{"formula": "orthorhombic NiSn", "sg": "Cmcm, no. 63", "xc": "SevenNet-l3i5 (machine-learned potential)", "formation energy [eV/atom]": -0.2, "experimental value": "NiSn (phase not stated): formation enthalpy = -62.7 kJ/mol (298 K)"}
{"formula": "orthorhombic CsTlTiCl5Br", "sg": "Imm2, no. 44", "xc": "r2SCAN", "remark": "doubtful", "mean electron effective mass [m_e]": 2.65}
{"formula": "InGa2AlP4", "sg": "I-4", "xc": "r2SCAN", "bulk modulus [GPa]": 84}
{"formula": "orthorhombic SrZn2O3", "sg": "Immm, no. 71", "xc": "MS1", "volume [Å³/atom]": 13}